First-principles data

- Y5PtTe4 (I4/mmm): r2SCAN+rVV10 (remark: metallic, and in good metals electrons carry most of the heat) ratio of bulk to shear moduli (K/G) 1.94, compressional wave velocity 4.14 km/s, shear-wave speed cs 2.29 km/s, Debye velocity 2.55 km/s, T_Debye 250 K, minimum phonon thermal conductivity 0.53 W/m-K
- Co2MoGa (Fm-3m): r²SCAN N_3d(EF) of Co in states/(eV·Co atom) 0.34, N_4d(EF) of Mo in states/(eV·Mo atom) 1.82, N_4s(EF) of Ga in states/(eV·Ga atom) 0.025, N_4p(EF) of Ga in states/(eV·Ga atom) 0.090
- TiPd6Te (P4/mmm): r²SCAN intraband plasma frequency 3.56 eV, r.m.s. Fermi speed 3.61 ×10⁵ m/s, ρ0λ product 15.7 ×10⁻¹⁶ Ω m², minimum plasma energy ħω_p 3.29 eV, maximum Drude plasma frequency 3.68 eV, resistivity–mean free path product along the best axis 14.6 ×10⁻¹⁶ Ω m²
- BaLa2(Te3O8)(TeO3)2 (C2/c): r2SCAN shifted to the HSE06 gap long-wavelength refractive index 2.01, optical dielectric constant 4.03, real refractive index (589 nm) 2.06, Δn(λ → ∞) 0.083, birefringence at 589 nm 0.091, constringence 28
- Zr8FeGa2 (C2/m): r²SCAN Bader partial charge averaged over Zr sites 0.70 e, Bader partial charge averaged over Fe sites -2.14 e, Bader partial charge averaged over Ga sites -1.75 e
- YH3 (P-3c1): GW (G0W0@HSE06) theoretical direct band gap 1.18 eV, spectral weight of the quasiparticle peak at the VBM 0.80, quasiparticle weight at the conduction band minimum 0.82; vs experiment: optical gap = 2.8 eV
- Y6CTe5 (C2/m): r2SCAN+rVV10 interband contribution to ε2 at 0.5 eV 18, interband contribution to ε2 at 0.75 eV 5.0, interband contribution to ε2 at 1 eV 5.3, interband contribution to ε2 at 1.25 eV 12, interband contribution to ε2 at 1.5 eV 6.5, interband contribution to ε2 at 2 eV 3.7
- BaRhSiN (P4/nmm): r²SCAN (remark: metallic, and in good metals electrons carry most of the heat) ratio of bulk to shear moduli (K/G) 2.30, compressional wave velocity 5.15 km/s, shear-wave speed cs 2.70 km/s, Debye velocity 3.03 km/s, T_Debye 341 K, minimum phonon thermal conductivity 0.84 W/m-K